r2SCAN+D3(BJ) predicts that an AgCuGeSe3(010) slab in Cc (6.0-Å-thick slab) (remark: doubtful: it includes the strain energy of another functional's geometry) has a γ_surf of 0.49 J/m².
PET-OMat-S (machine-learned potential) predicts that TiCoAgAl in P4mm has a G_VRH of 53.61 GPa, a polycrystalline Young's modulus (Hill) of 140.4 GPa, a c11 of 172.3 GPa, a c12 of 93.26 GPa, a c13 of 99.91 GPa and a c33 of 174.4 GPa.
HSE06+D3(BJ) gives a neutral native S interstitial in NbMo2ReS8 in Imm2 (pure-element reservoirs, 24-atom supercell) (remark: doubtful: it includes the strain energy of another functional's geometry) an E_f of 1.93 eV.
HSE06 predicts that CaYS2 in R-3m has a density of states within about 0.4 eV of the Fermi energy of 0.290 states/eV per atom.
PBEsol predicts that a Fe-on-Zn substitution (site 5 of 5) in CdZn5S2Se4 in P1 (1 in every 10 substituted) has a substitution energy of 1.62 eV.
r²SCAN predicts that a Pt-on-Pd substitution (site 3 of 3) in Pd5Zn6 in C2/m (1 in every 15 substituted) has a unit-cell edge length a of 7.224 Å, a cell length b of 12.90 Å, a unit cell dimension c of 4.320 Å, an average nearest-neighbor distance at the 14-coordinate dopant site of 2.790 Å and a relative change in volume per atom of 0.117 %.
HSE06 predicts that a (110) thin film of TiPd2Sn (thickness ≈ 9 Å, Ni substituted for the outermost Pd) has a calculated electronic band gap of 0.00 eV.
HSEsol gives the (100) surface of Ba4LaO5 in I4 (12.8 Å film) a calculated electronic band gap of 0.00 eV.
optPBE-vdW gives BaZn2Bi2 in P-3m1 a density of states within about 0.2 eV of the Fermi energy of 0.090 states/eV per atom.
r²SCAN gives K4Pd2Te3Se in Cm (remark: doubtful) a reciprocal of the direction-averaged inverse hole effective mass of 1.723 m₀.
r²SCAN predicts that the (100) surface of BaBF5 in Pmn21 (5.0 Å film) has a CBM depth below vacuum of 1.34 eV.
BEEF-vdW gives the (010) surface of Nb11Mo in Cmmm (20.8 Å film) a density of states within about 0.2 eV of the Fermi energy of 1.383 states/eV per atom.
HSE06 predicts that a NiCuAl(001) slab in Cmcm (7.6-Å-thick slab) (remark: doubtful: it includes the strain energy of another functional's geometry) has a γ_surf of 1.92 J/m².
HSE06+D3(BJ) gives P substituting for S (site 1 of 6) in TaW2S6 in Cm (1 in 30) (remark: doubtful: the average over energy may be far from the value at the Fermi level itself, and can even change the other way) a density of states within about 0.4 eV of the Fermi energy of 0.223 states/eV per atom.
PBEsol predicts that CaIn2PbBr6 in R3 has a direction-averaged optical dielectric constant of 4.475 and a directionally averaged long-wavelength refractive index of 2.115.
HSEsol gives a neutral Se-on-Cr antisite in Cr3Se8 in R-3 (33-atom cell) a M_tot per cell of 20.18 Bohr magnetons and a highest spin moment of any atom of 3.041 Bohr magnetons.
v2-sregTM predicts that a Ta-on-Hf substitution (site 1 of 2) in Hf2TiNbSi8 in Pm (1 in every 4 substituted) has a density of states within about 0.4 eV of the Fermi energy of 0.384 states/eV per atom.
When LiNbO3 (hexagonal, R3c) is measured, the formation enthalpy is -1365.2 kJ/mol, or -2.8299 eV/atom (298 K). WC predicts that ilmenite-type LiNbO3 in R-3 (remark: doubtful: it includes the strain energy of another functional's geometry) has a formation enthalpy of -2.60 eV per atom.
EV93 gives an YNiIn(10-10) slab in P-62m (19.1-Å-thick slab) a vacuum work function of 2.86 eV.
r²SCAN predicts that VWSn in I4/mmm has a c33 of 199.1 GPa, a c44 of 64.45 GPa, a ν_VRH of 0.337, a longitudinal sound velocity v_l (polycrystalline) of 4.583 km/s, a speed of sound (shear waves, polycrystal) of 2.275 km/s and a θ_D from elastic constants of 290.4 K.
HSEsol gives a Sc2MnRh3(100) slab in Cmmm (6.5-Å-thick slab) a density of states within about 0.2 eV of the Fermi energy of 0.328 states/eV per atom, a degree of spin polarisation around E_F of -8.92 % and a highest spin moment of any atom of 4.527 Bohr magnetons.
PBEsol gives a neutral vacant In site (site 3 of 3) in a sheet of ordered In0.875Ga0.125Se (32-atom supercell) (remark: doubtful) a vacuum work function of 5.65 eV.
HISS gives a Nb4CrSi3(101) slab in I4/mcm (10.9-Å-thick slab) a calculated electronic band gap of 0.00 eV.
HSEsol predicts that Ru substituting for Ir in HfIrAl2 in Cmcm (1 in 8) has a density of states within about 0.4 eV of the Fermi energy of 0.379 states/eV per atom.
r²SCAN gives a Ge-on-Si substitution (site 1 of 3) in NbTi5Si6 in Immm (1 in every 12 substituted) a unit-cell edge length a of 3.596 Å, a cell length b of 4.336 Å, a unit cell dimension c of 22.76 Å, an average nearest-neighbor distance at the 12-coordinate dopant site of 2.788 Å and a relative change in volume per atom of 0.971 %.
HSE06+D3 gives a 2D sheet of ordered In0.5Al0.5Cl3 in C2 (3-layer) a calculated electronic band gap of 5.37 eV.
r2SCAN+rVV10 predicts that a neutral vacant P site in Al5N4P in I-4m2 (50-atom supercell) has a density of states within about 0.4 eV of the Fermi energy of 0.121 states/eV per atom.
HSE06 gives a W-on-Mo substitution in Cu2MoSe4 in I-42m (1 in every 5 substituted) a calculated largest gap near E_F of 1.588 eV and a calculated energy separation between the highest filled and lowest empty states of 1.588 eV.
HSE06 gives a ScNi4As2(001) slab in P4_2/mnm (7.4-Å-thick slab) a density of states within about 0.2 eV of the Fermi energy of 0.567 states/eV per atom.
PBEsol+DMFT predicts that a Co-on-Pd substitution in B2 MnPd (1 in every 16 substituted) has a long-time d-shell moment in the paramagnet (maximum over sites) of 3.907 Bohr magnetons and a largest unscreened (instantaneous) d-shell local moment of 3.993 Bohr magnetons.
PBEsol gives a Cr3Rh7(100) slab in C2/m (13.2-Å-thick slab) (remark: not the ground state) a calculated electronic band gap of 0.00 eV.
HISS gives Co4ZnGa3 in R-3m a calculated electronic band gap of 0.00 eV.